Calculated properties

C at the Σ3 (112)[1-10] symmetric tilt grain boundary in fcc Ir, 1.38 solute atoms per nm² | PBEsol (remark: the same calculation in r2SCAN missed its lab check) | strongest-binding-site segregation energy, relative to the most stable site in bulk Ir (negative if bound) -1.12 eV